Computed values

Task: estimate the r2SCAN molecular dynamics result for the recoil ejection of OSiCl3 from the surface of α-quartz SiO2(0001) with 9.7 geminal silanols per nm², then OH replaced by Cl at 9.7 per nm² (COM kick to OSiCl3 along the outward normal, E_recoil = 21.11 eV, 1 O-Si bond to slab, group's O at depth 2.95 Å from topmost atom, A_cell = 1.44 nm², T = 0 K, one run).
Answer: force pulling the OSiCl3 fragment back toward the surface at 9.9 fs 4.99 eV/Å, force pulling the OSiCl3 fragment back toward the surface at 20.25 fs 6.01 eV/Å, force pulling the OSiCl3 fragment back toward the surface at 32.58 fs 7.42 eV/Å, force pulling the OSiCl3 fragment back toward the surface at 45.79 fs 6.34 eV/Å, force pulling the OSiCl3 fragment back toward the surface at 63.01 fs 2.07 eV/Å and force pulling the OSiCl3 fragment back toward the surface at 82.93 fs 2.95 eV/Å